First-principles data

[PBE] Zn₂InAl₃O₈ (No. 8), -4.5% biaxial strain in the (010) plane: a-axis length = 16.47 Å, length of lattice vector b = 3.342 Å, c-axis lattice parameter = 5.293 Å, crystal density = 5.214 g cm⁻³, mean nearest-neighbor separation = 1.884 Å, shortest bond length from Al to its first coordination sphere = 1.819 Å
[r2SCAN] cubic perovskite PbVO₃, spins alternating (110) planes: mean density of states in a window of roughly ±0.4 eV centred on E_F = 0.401 states/eV per atom, maximum atom-resolved spin moment = 0.652 μ_B
[PET-OMat-S (machine-learned potential)] CaZrNi6B (P4mm): C44 = 52.53 GPa
[PBE] Si₇C₃Ge₄ (No. 160), -2% biaxial strain in the (0001) plane: a-axis length = 3.494 Å, c-axis lattice parameter = 63.54 Å, crystal density = 3.879 g cm⁻³, mean nearest-neighbor separation = 2.106 Å, shortest bond length from Ge to its first coordination sphere = 2.284 Å, maximum first-shell bond length around germanium = 2.401 Å
[SevenNet-l3i5 (machine-learned potential)] BP (P-6m2) (remark: doubtful: it includes the strain energy of another functional's geometry): ΔH_f = -0.01 eV/atom [observed: BP (phase not stated): formation enthalpy -27.6 kcal/mol (298 K, crystalline, fluorine bomb calorimetry)]
[LDA] NbWSe4 (P-6m2), +1.2% biaxial strain in the (0001) plane: mean density of states in a window of roughly ±0.2 eV centred on E_F = 0.474 states/eV per atom
[PBE+U] EuIn₂As₂ (No. 194): maximum atom-resolved spin moment = 6.740 μ_B
[PBEsol] Cs2PtSi2 (P-3m1): ΔH_f = -0.01 eV/atom